Computed values

| Formula | System | Theory | Remark | Result |
|---|---|---|---|---|
| SiH3SiH2SiH2 adsorbate on the Si termination of NbSi2(10-12) with an existing N(CH3)2 adlayer (3.9 N(CH3)2 nm⁻²) | simulation cell of 1.53 nm² in the surface plane | r2SCAN+rVV10//rev-vdW-DF2 | the same calculation in rev-vdW-DF2 missed its lab check on clean surfaces; the layer rearranges into a higher form than its reference, and a lower one may exist; an adsorbate has partly split; an adsorbed state may be short-lived | ΔE_form (ref. SiH4(g) and H2(g)) -0.53 eV; change in adsorption energy relative to the clean surface (positive = weaker binding) 1.23 eV |
| Al(CH3) adsorbed on Al/Rh-terminated RhAl(110) precovered with 4.0 Cl per nm² | 1.01 nm² cell | rev-vdW-DF2 | this method missed its lab check on clean surfaces | ΔEf (vs. Al(s), CH4(g), H2(g)) -0.87 eV; change in adsorption energy relative to the clean surface (positive = weaker binding) 0.09 eV |
| F interstitial near the amorphous Al2O3/amorphous InGaZn4O7 interface | 3.7 Å into the amorphous Al2O3 from interface 1, bonded to 1 Al at charge +1, bonded to 2 Al at charge -1, Fermi level at the VBM of amorphous InGaZn4O7, against F2 molecules | HISS | one site in one model; not checked against measurements | E_f (q = 0) -0.96 eV; E_f (q = -1) 0.07 eV |
| SiH3SiH2SiH2 adsorbed on Si-terminated Mo3Si(110) precovered with 14.8 F per nm² | 1.35 nm² cell | rev-vdW-DF2 | this method missed its lab check on clean surfaces; the surface itself rearranges; the layer rearranges into a lower form than its reference; the layer has a lower arrangement that the search missed; may include a further rebuilding of the surface | ΔE_form (ref. SiH4(g) and H2(g)) -0.37 eV |
| CH3O adsorbed on Ir(111) precovered with 1.9 hfac per nm² | 1.61 nm² cell, hfac: hexafluoroacetylacetonate | RPBE//rev-vdW-DF2 | the same calculation in rev-vdW-DF2 missed its lab check on clean surfaces | E_f [CH4(g)/H2O(g)/H2(g) reference] 2.10 eV |
| an As vacancy near the interface of Al2O3 on Ga-terminated GaAs(001) | 7.6 Å into the GaAs from interface 1, the upper cation-terminated (001) face of GaAs against Al2O3, at a site bonded to 4 Ga, Fermi level at the VBM of GaAs, against grey As | HSE | one site in one model; not checked against measurements | E_f (q = +3) 3.24 eV; E_f (q = +2) 3.27 eV; E_f (q = +1) 2.94 eV; E_f (q = 0) 3.68 eV; E_f (q = -1) 4.28 eV |
| substitutional silicon defect (Si_C) near the SiO2-on-SiC interface (4H polytype, (1-100) plane) | 0.7 Å into the 4H-SiC from interface 1, at a site bonded to 4 Si, Fermi level at the VBM of 4H-SiC, against Si and graphite | HISS | one site in one model; includes a wider rearrangement of the stack; not checked against measurements | E_f (q = +4) 2.02 eV; E_f (q = +3) 1.85 eV; E_f (q = +2) 1.77 eV; E_f (q = +1) 2.71 eV |
| an O vacancy near the interface of Hf0.5Zr0.5O2/SiO2 on Si(001) | 1.1 Å into the amorphous Hf0.5Zr0.5O2 from interface 2, the first interface of SiO2 with Hf0.5Zr0.5O2, at a site bonded to 1 Hf + 2 Zr, Fermi level at the VBM of Si, against O2 molecules | r²SCAN | one site in one model; not converged with the cell's size; a lower structure may be missing; not checked against measurements | E_f (q = +2) 5.54 eV |
| adsorbed CH2OH on Mo(110) with preadsorbed Cl at 8.9 atoms/nm² | simulation cell of 1.12 nm² in the surface plane | r2SCAN+rVV10//rev-vdW-DF2 | the same calculation in rev-vdW-DF2 missed its lab check on clean surfaces; the layer rearranges into a higher form than its reference, and a lower one may exist | E_f [CH4(g)/H2O(g)/H2(g) reference] 2.24 eV; change in adsorption energy relative to the clean surface (positive = weaker binding) 1.78 eV |
| adsorbed SiH3SiH2 on Ru(0001) with preadsorbed Cl at 5.9 atoms/nm² | simulation cell of 1.02 nm² in the surface plane | RPBE//rev-vdW-DF2 | the same calculation in rev-vdW-DF2 missed its lab check on clean surfaces; an adsorbate has partly split | ΔE_form (ref. SiH4(g) and H2(g)) -1.39 eV |
| near-interface O interstitial in the m-ZrO2(001)/a-SiO2 stack | 3.6 Å into the monoclinic ZrO2 from interface 1, bonded to 1 O + 3 Zr at charge +2, bonded to 3 Zr at charge -2, Fermi level at the VBM of monoclinic ZrO2, against O2 molecules | HISS | one site in one model; the defect moves or rebonds away from this site; not checked against measurements | E_f (q = 0) 1.56 eV |
| an O vacancy near the interface of amorphous Y2O3 on amorphous SiO2 | 0.7 Å into the amorphous Y2O3 from interface 1, at a site bonded to 1 Si + 3 Y, Fermi level at the VBM of amorphous Y2O3, against O2 molecules | r²SCAN | one site in one model; a nearby site is lower; a lower state of another sort isn't counted; a lower structure may be missing; not checked against measurements | E_f (q = +2) 3.20 eV |
| NH2NH adsorbed on Rh(111) precovered with 2.5 Me-amd per nm² | 1.57 nm² cell, Me-amd: N,N'-dimethylacetamidinate | RPBE//rev-vdW-DF2 | the same calculation in rev-vdW-DF2 missed its lab check on clean surfaces | ΔE_form (ref. NH3(g) and H2(g)) 2.12 eV |
| interstitial H near the interface of Al2O3 on cation-terminated In0.5Ga0.5As(001) | 0.1 Å into the amorphous Al2O3 from interface 1, the upper cation-terminated (001) face of In0.5Ga0.5As against Al2O3, bonded to 1 O at charge +1, bonded to 1 O at charge -1, Fermi level at the VBM of In0.5Ga0.5As, against H2 molecules | r²SCAN | one site in one model; not checked against measurements | E_f (q = +1) -0.38 eV |
| H adatom on H-precovered (5.2 per nm²), Si-terminated NiSi2(111) | simulation cell of 1.15 nm² in the surface plane | rev-vdW-DF2 | this method missed its lab check on clean surfaces | formation energy relative to H2(g) -0.23 eV; change in adsorption energy relative to the clean surface (positive = weaker binding) 0.05 eV |
| H adatom on H-precovered (20.5 per nm²), Al-terminated RuAl(100) | simulation cell of 1.07 nm² in the surface plane | optB88-vdW//rev-vdW-DF2 | the same calculation in rev-vdW-DF2 missed its lab check on clean surfaces | formation energy relative to H2(g) -0.14 eV; change in adsorption energy relative to the clean surface (positive = weaker binding) 0.11 eV |